Calculated properties

[hybrid DFT (HSE06)] AlAs2GaNi10 (space group I4/mmm) (remark: doubtful: it includes the strain energy of another functional's geometry): formation energy per atom = -0.4 eV/atom
[hybrid DFT (HSE06)] NbO4V (space group C2/m), (110)-oriented surface, film thickness 11.0 Å: mean nearest-neighbour (NN) spacing = 1.878 Å, slab thickness d between the centres of the outermost atoms = 9.956 Å, closest atom–atom distance = 1.790 Å
[DFT (r2SCAN)] Al5NiRh6 (space group Cmmm), (010)-oriented surface, film thickness 6.3 Å: electronic density of states near the Fermi level (within about 0.2 eV) = 0.571 states/eV per atom, spin polarization ratio near the Fermi energy = -23.37 %, maximum local spin moment = 0.989 μB
[hybrid DFT (HSE06)] In2Al2PAs3 (space group P-4m2): a-axis lattice constant = 4.128 Å, c-axis lattice parameter = 11.69 Å
[hybrid DFT (HSE06)] Ag8ScZn2, slab cut parallel to the (110) plane, around 8 Å in thickness, indices relative to the ordered structure's axes, outermost Ag exchanged for Cu: work function = 4.3 eV
[PET-OMAD-S (machine-learned potential)] Sr2Pd5P2 (space group P4/mmm), neutral Pd vacancy (12-fold site), 36-atom cell, from the pure elements: formation energy E_f = 1.0 eV
[PBEsol+D3] Ag2S (space group P212121), (001) surface, 10.6 Å film: computed minimum vertical band gap = 0.379 eV [experiment: bulk Ag2S (P21/c): band gap = 1.0 eV (300 K)]
[MGGAC] Sb2SeTe2 (space group P-1), two-dimensional (2D) nanosheet, layer count 1: EA = 4.2 eV
[hybrid DFT (HSE06)] YScIrNi (space group F-43m), (110) surface, 9.2 Å film: work function = 3.4 eV
[rev-vdW-DF2] Ge2NbSi2Ti (space group C2): electronic density of states near the Fermi level (within about 0.2 eV) = 0.299 states/eV per atom
[PET-OMat-S (machine-learned potential)] Cu2CdSiS2Te2 (space group Fmm2), Sb substituting for Te, 1 in 8: ΔE_sub = 0.8 eV
[DFT (r2SCAN)] B2 IrAl (space group Pm-3m), Pd substituting for Al, 1 in 16: electronic density of states near the Fermi level (within about 0.4 eV) = 0.207 states/eV per atom
[DFT (PBEsol)] nickel tungsten oxide (NiWO4) (space group P2/c), Ru_Ni center, 1 out of 4 (remark: not the ground state): computed E_gap (HOMO-LUMO) = 0.000 eV
[SevenNet-0+D3(BJ) (machine-learned potential)] GeO6Ti2 (space group P42/mnm): frequency of the lowest Γ-point optical mode (negative values denote imaginary frequencies) = 78.82 cm⁻¹
[BEEF-vdW] PdRb2Se2 (space group Immm): computed VBM–CBM gap = 0.8 eV
[HISS] Au3Pt (space group P-6m2), (11-20)-oriented surface, film thickness 4.2 Å: computed VBM–CBM gap = 0.0 eV